Calculated properties

r2SCAN predicts that NiZr₃C (Cmcm, no. 63) has an interband ε2 (3 eV) of 11 and an interband ε2 (5 eV) of 9.6.

r2SCAN predicts that PdCoBa₂N (P4/mmm, no. 123) has an interband ε2 (0.5 eV) of 17, an interband ε2 (0.75 eV) of 12, an interband ε2 (1 eV) of 12, an interband ε2 (1.25 eV) of 11, an interband ε2 (1.5 eV) of 12 and an interband ε2 (2 eV) of 17.

r2SCAN predicts that Ga₂RuLi (Fm3̄m, no. 225) has an interband ε2 (0.5 eV) of 38, an interband ε2 (0.75 eV) of 39, an interband ε2 (1 eV) of 27, an interband ε2 (1.25 eV) of 18, an interband ε2 (1.5 eV) of 16 and an interband ε2 (2 eV) of 17.

r2SCAN gives CuRu₄Sc₅ (P4/mmm, no. 123) an interband ε2 (3 eV) of 13 and an interband ε2 (5 eV) of 12.

r2SCAN predicts that Ga₄Rh₂Sc₃ (C2/m, no. 12) has an interband ε2 (3 eV) of 14 and an interband ε2 (5 eV) of 10.

r2SCAN predicts that ZrEuSe₃ (Pnma, no. 62) has an interband ε2 (3 eV) of 9.2 and an interband ε2 (5 eV) of 8.6.

r2SCAN gives TaNb6 (I4/mmm) an interband ε2 (3 eV) of 19 and an interband ε2 (5 eV) of 23.

r2SCAN gives Pt₅W (P6̄2m, no. 189) an interband ε2 (0.5 eV) of 128, an interband ε2 (0.75 eV) of 70, an interband ε2 (1 eV) of 64, an interband ε2 (1.25 eV) of 38, an interband ε2 (1.5 eV) of 34 and an interband ε2 (2 eV) of 34.

r2SCAN predicts that ScFe3C (Pm-3m) has an interband ε2 (3 eV) of 14 and an interband ε2 (5 eV) of 7.8.

r2SCAN gives InPdScLi (F4̄3m, no. 216) an interband ε2 (3 eV) of 16 and an interband ε2 (5 eV) of 11.

r2SCAN gives Cr₂MoC (Cmcm, no. 63) an interband ε2 (3 eV) of 23 and an interband ε2 (5 eV) of 14.

r2SCAN predicts that InFeTi₂ (P4/mmm, no. 123) has an interband ε2 (0.5 eV) of 39, an interband ε2 (0.75 eV) of 33, an interband ε2 (1 eV) of 30, an interband ε2 (1.25 eV) of 27, an interband ε2 (1.5 eV) of 25 and an interband ε2 (2 eV) of 21.